| Formula | Space group | Method | Result | experiment |
|---|---|---|---|---|
| Y2PI2 | P-3m1, No. 164 | r2SCAN+rVV10 | density 5.03 g/cm³; energy above competing phases -98 meV/atom; cohesive energy 4.80 eV/atom; states at Fermi level 0.28 per eV per atom | - |
| SrAlGe (strontium aluminum germanide) | P-6m2, No. 187 | r2SCAN | density 4.07 g/cm³; energy above competing phases -2 meV/atom; cohesive energy 3.65 eV/atom; states at Fermi level 0.39 per eV per atom | - |
| Rb2AuCl (rubidium gold chloride) | P4/mmm, No. 123 | r2SCAN | density 5.11 g/cm³; energy above competing phases 50 meV/atom; cohesive energy 2.78 eV/atom | - |
| CaI2 (calcium iodide) | Pbcn, No. 60 | r2SCAN+rVV10 | density 4.02 g/cm³; cohesive energy 3.52 eV/atom | CaI2 (P-3m1): density 3956 kg/m³ (298 K), cohesive energy 227.5 kcal/mol (298 K) |
| BaPtC3 (barium platinum carbide) | R-3m, No. 166 | r2SCAN | density 7.51 g/cm³; energy above competing phases -15 meV/atom; cohesive energy 6.50 eV/atom; states at Fermi level 0.22 per eV per atom | - |
| PtSc6Br10 (platinum scandium bromide) | P-1, No. 2 | r2SCAN+rVV10 | density 4.62 g/cm³; energy above competing phases -3 meV/atom; cohesive energy 4.47 eV/atom | - |
| In2GeP2 | R3m, No. 160 | r2SCAN | density 4.81 g/cm³; energy above competing phases 21 meV/atom; cohesive energy 3.37 eV/atom | - |
| MoZn9 intermetallic | R-3m, No. 166 | PBEsol | density 8.08 g/cm³; states at Fermi level 0.25 per eV per atom | - |
| LiScPd2 | Fm-3m | r2SCAN | density 6.99 g/cm³; energy above competing phases 26 meV/atom; cohesive energy 4.17 eV/atom; states at Fermi level 0.45 per eV per atom | - |
| tetragonal BaO2 | I4/mmm | r2SCAN | density 5.65 g/cm³; cohesive energy 4.66 eV/atom | density 5.43 g/cm³ (tetragonal) |
| NaCoO2 (sodium cobalt oxide) | P63/mmc, No. 194 | r2SCAN+U | density 5.07 g/cm³; energy above competing phases 7 meV/atom | - |
| Li2As (lithium arsenide) | Pnma, No. 62 | r2SCAN | density 3.11 g/cm³; cohesive energy 2.67 eV/atom; states at Fermi level 0.098 per eV per atom | - |